First-principles data

the second transition state in the aqueous cleavage of the Ge-O bond of Ge(OH)3-OH by water (3 further explicit waters, in pure water, associative path; at this point: 2 H transfers) was studied in B3LYP-D4/C-PCM, where its length of the Ge–O bond to the leaving group equals 1.841 Å and its magnitude of the imaginary vibrational frequency equals 627 cm-1.
Within B3LYP-D4/C-PCM, the first intermediate on the reaction path for Ge–O cleavage by HF₂⁻(aq) in SiGe modeled as the GeH(SiH₃)₂-OH cluster (3 further explicit waters, etchant at 1 mol/L, associative path; at this point: adduct) is found to have a length of the Ge–O bond to the leaving group of 1.968 Å, a new Ge–F bond length of 2.290 Å and an entering group–reaction centre–leaving group bond angle of 178 degrees.